Calculations on HfIr3 on AlGaSb2(001) with r2SCAN yield an interfacial energy γ of 0.83 J/m².
Calculations on Ti2Pd on Ge(111) with r2SCAN yield an interfacial energy γ of 0.26 J/m².
Calculations on the Gd3Si5/InAlAs2(001) interface with r2SCAN yield an interfacial energy γ of 0.07 J/m².
With r2SCAN, we obtain for the La2Sn5/Si(110) interface an interfacial energy γ of 0.55 J/m².
Calculations on the V5Si3/Si(110) interface, with segregated F with r2SCAN yield an interfacial energy γ of 0.36 J/m².
With r2SCAN, we obtain for the Pt7Cu/AlP(001) interface an interfacial energy γ of -0.82 J/m².
Calculations on the TaPd2/SiGe(110) interface with r2SCAN yield an interfacial energy γ of 0.23 J/m².
With r2SCAN, we obtain for the PdSn4/AlGaN2(000-1) interface an interfacial energy γ of 1.72 J/m².
Calculations on the Ni3Si/F-terminated diamond(001) interface with r2SCAN yield an interfacial energy γ of -2.18 J/m².
Calculations on Ru2Si on Si(110), with segregated Be with r2SCAN yield an interfacial energy γ of -0.27 J/m².
Calculations on the Ta5Si3/Si(111) interface, with segregated Zr with r2SCAN yield an interfacial energy γ of 0.96 J/m².
Calculations on the ErGa2/SiGe(001) interface with r2SCAN yield an interfacial energy γ of 0.41 J/m².